AlW5Nb6 in Immm; r2SCAN; absorptive part of the interband relative permittivity at 3 eV 19; absorptive part of the interband relative permittivity at 5 eV 19
PtAu5Zn6 in Immm; r2SCAN; colour parameter L* 85; a* value 10; CIE b* 10; chroma (C*ab) 14
InFeCsCl6 in C2; r²SCAN+U+rVV10; hole effective mass along the a axis 4.5 m₀
RhV2Nb3 in Cmmm; r2SCAN; C_abs/V of a small sphere in water (400–700 nm) 11 μm²/μm³; C_abs/V of a small sphere in water (700–1350 nm) 3.2 μm²/μm³
Nb8Cu2O21 in C2/m; r2SCAN; electron effective mass perpendicular to the ab plane 1.3 m₀; electron effective mass along the b axis 2.5 m₀; electron mass parallel to the a-axis 4.6 m₀
Al4TiSc in F-43m; r2SCAN; C_abs/V of a small sphere in water (400–700 nm) 12 μm²/μm³; C_abs/V of a small sphere in water (700–1350 nm) 3.3 μm²/μm³
YPd2Cu2Ag in Imm2; r2SCAN; reflectivity (450 nm) 59 %; reflectivity (550 nm) 59 %; reflectivity (633 nm) 60 %; reflectivity (650 nm) 60 %
WRbO2F3 in Imma; r2SCAN; E_coh (SOC) 5.16 eV atom⁻¹
lutetium scandium oxide in Pnma; r2SCAN; CBM effective mass 2.60 m₀
PbTe3 in P4/nmm; r²SCAN+rVV10; heat of formation -0.15 eV atom⁻¹
C21H30CuF6Sb in R3; r²SCAN+SOC; spin-orbit-induced spin splitting in the valence band 13 meV; SOC-induced conduction-band spin splitting 0.00 meV
VCuCs2Cl6 in P-3m1; r²SCAN+U+rVV10; heat of formation -1.71 eV atom⁻¹
C8H18N4O4 in P2_1/c; r²SCAN+rVV10; energy above the hull (EAH) 417 meV/atom; crystal binding energy relative to isolated atoms 4.07 eV atom⁻¹; density 1.46 g/cm3
NiSeO4·H2O in C2/c; r²SCAN+U; first-order pressure coefficient of the electronic gap 14.7 meV/GPa; computed V(dE_g/dV) -0.82 eV; computed direct-gap volume deformation potential aV -1.41 eV; normalized volume derivative of the magnetic moment, (V/M)(dM/dV) 0.00; bulk modulus 56.1 GPa
Ir4FeY2P3 in P-4m2; r2SCAN (remark: metallic, and in good metals electrons carry most of the heat); Pugh's ratio B/G 2.28; longitudinal speed of sound 5.32 km s⁻¹; transverse elastic wave velocity vt 2.80 km s⁻¹; average acoustic velocity 3.13 km s⁻¹; TD 370 K; κph,min 0.96 W m-1 K-1
NiNb2O6 in P42/mnm; r²SCAN+U; average spin moment per Ni atom including induced moments 2 Bohr magnetons
La2Fe2Sn2C in C2/m; r2SCAN; largest sphere-integrated spin magnetisation 2.20 Bohr magnetons
InVNb2 in P4/mmm; r2SCAN; absorptive part of the interband relative permittivity at 0.5 eV 41; absorptive part of the interband relative permittivity at 0.75 eV 34; absorptive part of the interband relative permittivity at 1 eV 32; absorptive part of the interband relative permittivity at 1.25 eV 35; absorptive part of the interband relative permittivity at 1.5 eV 35; absorptive part of the interband relative permittivity at 2 eV 29
ZnCr4GeC2 in P-6m2; r2SCAN; bulk modulus 119 GPa
NiCo2O6 in C2/m; r²SCAN+U+rVV10; elastic modulus c44 71.3 GPa; elastic modulus c55 91.2 GPa; elastic modulus c66 69.8 GPa; elastic modulus c15 68.9 GPa; elastic modulus c25 37.4 GPa; elastic modulus c35 85.2 GPa
FeMnNbTi in F-43m; r2SCAN; colour parameter L* 83; a* value -3; CIE b* -1; chroma (C*ab) 3
natron (Na2CO3·10H2O); r²SCAN+rVV10; number of 1s electrons per hydrogen atom in filled states 0.4; VBM-referenced center of mass of the occupied H 1s partial DOS -6.77 eV; number of 2p electrons per carbon atom in filled states 1.4; VBM-referenced center of mass of the occupied C 2p partial DOS -5.69 eV; number of 2p electrons per oxygen atom in filled states 5.0; VBM-referenced center of mass of the occupied O 2p partial DOS -3.43 eV
MoMg3N3 in Cmcm; r2SCAN; effective electron mass in the c direction 0.038 m₀; electron mass parallel to the a-axis 1.4 m₀; electron effective mass along the b axis 1.7 m₀
HfSrP2 in R3m; HSE06; computed band gap Eg 0.00 eV